Calculated properties

Formula	System	Theory	Remark	Result
a bilayer of PtSSe (S-Pt-Se from the bottom) on SnS2 in AbC BaC stacking	sites lettered from the bottom, anions in capitals, strained to a common lattice	rev-vdW-DF2	not checked against measurements; sensitive to the choice of valence shells	ΔE vs. AbC AcB stacking -5.61 meV per unit cell; interlayer spacing d (between the facing atomic planes) 2.801 Å
gas-phase dissociative electron attachment e⁻ + SiMe3(OtBu) → SiMe3 + OtBu⁻	-	CCSD(T)//ωB97X-D3(BJ)	not checked against measurements	0 K thermochemical threshold energy 3.27 eV
amorphous oxide of In and Zn in the atomic ratio 1:1	O atom (neighbours In at 2.07 Å (which has 4 O), In at 2.08 Å (5 O), In at 2.14 Å (6 O), In at 2.43 Å (6 O); 2.52 Å from the defect) at an O vacancy holding two H (charge 0; as two H on metals; the missing O was bonded to 2 In and 2 Zn; nearest metals Zn at 2.0 Å, In at 2.1 Å, Zn at 2.5 Å, In at 2.7 Å and In at 3.4 Å)	LAK on r²SCAN geometries	such values missed their lab check; a learned potential made the glass; the structure isn't a minimum in HSE06; the sign means little, as η is near 1	electric quadrupole coupling constant C_Q of the O-17 nucleus -1.68 MHz; EFG tensor asymmetry 0.93
m-zirconia	Si incorporated on the Zr sublattice paired with Mg incorporated on the Zr sublattice (Si(Zr)–Mg(Zr)), charge -2, C1 symmetry, local vibrational mode: the 3rd highest of 3, mainly a stretch of O-Si	DFT (r2SCAN)	the structure may be metastable in r2SCAN	fraction of the mode's kinetic energy on one O atom 1.65 Å from the defect Si atom 0.52; fraction of the mode's kinetic energy on one O atom 1.64 Å from the defect Si atom 0.20; fractional contribution of the defect's silicon atom to the kinetic energy of the mode 0.19; fraction of the mode's kinetic energy on one O atom 1.72 Å from the defect Si atom 0.02